Simulation summary

## amorphous In-Ga mixed oxide with a molar In-to-Ga ratio of 3:1, O atom (bonded to 3 In and 1 Ga; 3.54 Å from the defect) at interstitial H (charge +1; as a hydroxyl; nearest metals In at 2.6 Å, In at 2.6 Å, In at 2.6 Å, In at 2.8 Å and In at 3.2 Å)
r2SCAN results
remark: such values missed their lab check; a learned potential made the glass; includes a lasting rearrangement of the glass
NQCC C_Q for ¹⁷O: 3.02 MHz
electric-field-gradient (EFG) asymmetry η: 0.43

## a-InGaZnO (In:Ga:Zn = 10:1:1), O atom (bonded to 3 In and 1 Zn; 2.59 Å from the defect) at an O vacancy (charge 0; the missing O was bonded to 4 In; nearest metals In at 1.5 Å, In at 1.9 Å, In at 2.4 Å, In at 2.6 Å and In at 3.7 Å)
r2SCAN results
remark: such values missed their lab check; a learned potential made the glass; includes a lasting rearrangement of the glass
NQCC C_Q for ¹⁷O: -2.73 MHz
electric-field-gradient (EFG) asymmetry η: 0.82

## amorphous In-Ga-Zn oxide (In:Ga:Zn = 5:1:6), O atom (bonded to 3 In and 1 Zn at 2.00 to 2.28 Å), defect-free, quenched sample 5
r2SCAN results
remark: such values missed their lab check; a learned potential made the glass; the sign means little, as η is near 1
NQCC C_Q for ¹⁷O: 1.77 MHz
electric-field-gradient (EFG) asymmetry η: 0.90

## low-density amorphous InGaZnO4 (4.75 g/cm³), O atom (bonded to 1 In and 2 Ga; 2.80 Å from the defect) at an O vacancy holding two H (charge 0; as two H on metals; the missing O was bonded to 1 In and 3 Zn; nearest metals Zn at 1.8 Å, In at 1.9 Å, Zn at 2.0 Å, Zn at 3.2 Å and Zn at 3.2 Å)
HSE06 on r²SCAN geometries results
remark: such values missed their lab check; a learned potential made the glass; includes a lasting rearrangement of the glass
NQCC C_Q for ¹⁷O: 5.12 MHz

## amorphous In-Zn mixed oxide with a molar In-to-Zn ratio of 5:1, O atom (bonded to 4 In; 3.04 Å from the defect) at an O vacancy with one H 2.8 Å away (charge -1; as H on metal; the missing O was bonded to 2 In and 1 Zn; the metals nearest to the vacant site are In at 1.8 Å, Zn at 1.9 Å, In at 2.5 Å, Zn at 2.7 Å and In at 3.6 Å)
LAK on r²SCAN geometries results
remark: such values missed their lab check; a learned potential made the glass; it may ionize in a larger cell; metals trap two of the electrons, and in HSE06 such forms are almost never as stable as charge +1
NQCC C_Q for ¹⁷O: 3.83 MHz

## a-InGaZnO (In:Ga:Zn = 1:3:6), O atom (neighbours Ga at 1.94 Å (which has 4 O), Zn at 2.00 Å (4 O), Zn at 2.05 Å (3 O), Zn at 2.10 Å (3 O); 2.64 Å from the defect) at interstitial H (charge -1; as H on metal; nearest metals Zn at 1.6 Å, Zn at 1.7 Å, Zn at 2.9 Å, Zn at 3.1 Å and Zn at 3.2 Å)
HSE06 on r²SCAN geometries results
remark: such values missed their lab check; a learned potential made the glass; usually not the lowest form at this charge; includes a lasting rearrangement of the glass; the sign means little, as η is near 1
NQCC C_Q for ¹⁷O: -2.47 MHz
electric-field-gradient (EFG) asymmetry η: 0.89

## amorphous In-Ga mixed oxide with a molar In-to-Ga ratio of 1:5, O atom (bonded to 1 In and 2 Ga; 3.59 Å from the defect) at interstitial H (charge -1; as a hydroxyl; nearest metals Ga at 2.3 Å, Ga at 2.8 Å, Ga at 2.8 Å, Ga at 2.8 Å and Ga at 3.2 Å)
HSE06 on r²SCAN geometries results
remark: such values missed their lab check; a learned potential made the glass; the structure isn't a minimum in HSE06; metals trap two of the electrons, and in HSE06 such forms are almost never as stable as charge +1
NQCC C_Q for ¹⁷O: 5.72 MHz

## amorphous Ga-Zn mixed oxide with a molar Ga-to-Zn ratio of 5:1, O atom (bonded to 2 Ga and 2 Zn at 1.88 to 2.08 Å), defect-free, quenched sample 8
HSE06 on r²SCAN geometries results
remark: such values missed their lab check; a learned potential made the glass
NQCC C_Q for ¹⁷O: -3.22 MHz

## amorphous In-Zn mixed oxide with a molar In-to-Zn ratio of 1:5, O atom (bonded to 2 In and 2 Zn; 3.12 Å from the defect) at an O vacancy holding one H (charge +1; as H on metal; the missing O was bonded to 2 In and 1 Zn; nearest metals Zn at 2.0 Å, In at 2.1 Å, In at 2.5 Å, Zn at 2.8 Å and Zn at 3.2 Å)
HSE06 on r²SCAN geometries results
remark: such values missed their lab check; a learned potential made the glass
NQCC C_Q for ¹⁷O: -2.54 MHz

## a-InGaZnO (In:Ga:Zn = 3:2:1), O atom (bonded to 2 In and 1 Ga; to 2 In and 2 Ga without the defect; 1.77 Å from the defect) at an O vacancy (charge +2; the missing O was bonded to 1 In and 2 Ga; nearest metals In at 1.9 Å, Ga at 2.2 Å, Ga at 2.7 Å, Ga at 3.4 Å and Ga at 3.5 Å)
LAK on r²SCAN geometries results
remark: such values missed their lab check; a learned potential made the glass; includes a lasting rearrangement of the glass
NQCC C_Q for ¹⁷O: 3.91 MHz

## a-InGaZnO (In:Ga:Zn = 2:3:1), O atom (bonded to 1 In and 2 Ga at 1.81 to 2.06 Å), defect-free, quenched sample 3
HSE06 on r²SCAN geometries results
remark: such values missed their lab check; a learned potential made the glass
NQCC C_Q for ¹⁷O: 6.24 MHz

## a-InGaZnO (In:Ga:Zn = 4:1:1), O atom (bonded to 1 In, 1 Ga and 1 Zn; 3.55 Å from the defect) at interstitial H (charge -1; as a hydroxyl; nearest metals In at 2.6 Å, In at 2.7 Å, In at 2.7 Å, In at 2.7 Å and In at 2.7 Å)
r2SCAN results
remark: such values missed their lab check; a learned potential made the glass; the structure isn't a minimum in HSE06; it may ionize in a larger cell; metals trap two of the electrons, and in HSE06 such forms are almost never as stable as charge +1
NQCC C_Q for ¹⁷O: 4.15 MHz
electric-field-gradient (EFG) asymmetry η: 0.10

## Ga2O3 with an amorphous structure, O atom (bonded to 3 Ga; to 2 Ga without the defect; 2.47 Å from the defect) at interstitial H (charge -1; as H on metal; nearest metals Ga at 1.7 Å, Ga at 1.8 Å, Ga at 2.6 Å, Ga at 2.9 Å and Ga at 3.2 Å)
LAK on r²SCAN geometries results
remark: such values missed their lab check; a learned potential made the glass; usually not the lowest form at this charge; the sign means little, as η is near 1
NQCC C_Q for ¹⁷O: -4.61 MHz

## amorphous In-Zn mixed oxide with a molar In-to-Zn ratio of 1:3, O atom (bonded to 2 In and 2 Zn; 2.59 Å from the defect) at an O vacancy holding one H (charge -1; as H on metal; the missing O was bonded to 1 In and 3 Zn; nearest metals In at 1.5 Å, Zn at 1.8 Å, Zn at 1.9 Å, Zn at 2.2 Å and In at 3.3 Å)
HSE06 on r²SCAN geometries results
remark: such values missed their lab check; a learned potential made the glass; it may ionize in a larger cell; metals trap two of the electrons, and in HSE06 such forms are almost never as stable as charge +1; the sign means little, as η is near 1
NQCC C_Q for ¹⁷O: -2.00 MHz

## amorphous Ga-Zn mixed oxide with a molar Ga-to-Zn ratio of 2:1, O atom (bonded to 2 Ga and 1 Zn; 2.48 Å from the defect) at interstitial H (charge -1; as a hydroxyl; nearest metals Ga at 2.5 Å, Zn at 2.6 Å, Ga at 2.7 Å, Zn at 2.7 Å and Zn at 2.9 Å)
HSE06 on r²SCAN geometries results
remark: such values missed their lab check; a learned potential made the glass; metals trap two of the electrons; includes a lasting rearrangement of the glass
NQCC C_Q for ¹⁷O: 4.27 MHz

## amorphous Ga-Zn oxide (Ga:Zn = 1:5), O atom (bonded to 3 Zn at 1.82 to 1.91 Å), defect-free, quenched sample 7
HSE06 on r²SCAN geometries results
remark: such values missed their lab check; a learned potential made the glass
NQCC C_Q for ¹⁷O: 4.62 MHz

## a-InGaZnO (In:Ga:Zn = 1:3:2), O atom (bonded to 2 Ga and 2 Zn; to 1 In, 2 Ga and 1 Zn without the defect; 2.90 Å from the defect) at interstitial H (charge -1; as a hydroxyl; nearest metals Ga at 2.3 Å, Zn at 2.5 Å, Zn at 3.0 Å, In at 3.2 Å and Zn at 3.4 Å)
LAK on r²SCAN geometries results
remark: such values missed their lab check; a learned potential made the glass; metals trap two of the electrons, and in HSE06 such forms are almost never as stable as charge +1
NQCC C_Q for ¹⁷O: -3.18 MHz

## amorphous Ga-Zn mixed oxide with a molar Ga-to-Zn ratio of 1:1, O atom (bonded to 2 Ga and 2 Zn at 1.92 to 2.14 Å) (the higher in coupling of 2 such), defect-free, quenched sample 4
r2SCAN results
remark: such values missed their lab check; a learned potential made the glass
NQCC C_Q for ¹⁷O: 3.17 MHz
electric-field-gradient (EFG) asymmetry η: 0.58

## amorphous In-Ga oxide (In:Ga = 1:2), O atom (bonded to 1 In and 2 Ga at 1.82 to 2.18 Å), defect-free, quenched sample 8
HSE06 on r²SCAN geometries results
remark: such values missed their lab check; a learned potential made the glass
NQCC C_Q for ¹⁷O: 6.29 MHz

## amorphous In-Ga mixed oxide with a molar In-to-Ga ratio of 2:1, O atom (bonded to 3 In at 2.09 to 2.22 Å), defect-free, quenched sample 8
HSE06 on r²SCAN geometries results
remark: such values missed their lab check; a learned potential made the glass
NQCC C_Q for ¹⁷O: 6.23 MHz

## amorphous In-Zn mixed oxide with a molar In-to-Zn ratio of 1:1, O atom (bonded to 1 In and 3 Zn; 3.69 Å from the defect) at interstitial H (charge -1; as a hydroxyl; nearest metals In at 2.6 Å, Zn at 2.6 Å, In at 2.6 Å, In at 2.9 Å and Zn at 2.9 Å)
r2SCAN results
remark: such values missed their lab check; a learned potential made the glass; metals trap two of the electrons, and in HSE06 such forms are almost never as stable as charge +1; includes a lasting rearrangement of the glass
NQCC C_Q for ¹⁷O: 3.88 MHz
electric-field-gradient (EFG) asymmetry η: 0.78

## amorphous In-Ga-Zn oxide (In:Ga:Zn = 2:1:2), O atom (bonded to 1 In, 2 Ga and 1 Zn at 1.88 to 2.27 Å), defect-free, quenched sample 7
HSE06 on r²SCAN geometries results
remark: such values missed their lab check; a learned potential made the glass; the sign means little, as η is near 1
NQCC C_Q for ¹⁷O: 2.05 MHz

## amorphous In-Zn oxide (In:Zn = 1:2), O atom (bonded to 1 In and 3 Zn; 2.92 Å from the defect) at an O vacancy holding one H (charge +1; as H on metal; the missing O was bonded to 4 Zn; nearest metals Zn at 1.9 Å, Zn at 1.9 Å, Zn at 2.0 Å, Zn at 2.5 Å and Zn at 3.5 Å)
HSE06 on r²SCAN geometries results
remark: such values missed their lab check; a learned potential made the glass; the sign means little, as η is near 1
NQCC C_Q for ¹⁷O: -1.78 MHz

## amorphous In-Zn mixed oxide with a molar In-to-Zn ratio of 2:1, O atom (bonded to 3 In and 1 Zn at 1.93 to 2.30 Å), defect-free, quenched sample 8
r2SCAN results
remark: such values missed their lab check; a learned potential made the glass
NQCC C_Q for ¹⁷O: -1.62 MHz
electric-field-gradient (EFG) asymmetry η: 0.27

## a-InGaZnO (In:Ga:Zn = 1:1:4), O atom (bonded to 4 Zn; 3.12 Å from the defect) at interstitial H (charge -1; as a hydroxyl; nearest metals Zn at 2.5 Å, Zn at 2.7 Å, Zn at 2.8 Å, Zn at 2.8 Å and Ga at 3.0 Å)
HSE06 on r²SCAN geometries results
remark: such values missed their lab check; a learned potential made the glass; metals trap two of the electrons, and in HSE06 such forms are almost never as stable as charge +1
NQCC C_Q for ¹⁷O: -2.25 MHz

## amorphous In-Ga-Zn oxide (In:Ga:Zn = 1:4:1), O atom (bonded to 2 Ga and 1 Zn; 3.08 Å from the defect) at an O vacancy (charge +2; the missing O was bonded to 1 In and 2 Ga; nearest metals Ga at 2.6 Å, In at 2.6 Å, Ga at 2.8 Å, Ga at 3.0 Å and Ga at 3.2 Å)
HSE06 on r²SCAN geometries results
remark: such values missed their lab check; a learned potential made the glass
NQCC C_Q for ¹⁷O: 4.74 MHz

## a-InGaZnO (In:Ga:Zn = 1:2:1), O atom (bonded to 2 In and 2 Ga; 2.42 Å from the defect) at an O vacancy (charge +2; the missing O was bonded to 2 Ga and 2 Zn; nearest metals Ga at 2.1 Å, Zn at 2.2 Å, Zn at 2.5 Å, Ga at 2.6 Å and Ga at 3.4 Å)
LAK on r²SCAN geometries results
remark: such values missed their lab check; a learned potential made the glass
NQCC C_Q for ¹⁷O: -3.33 MHz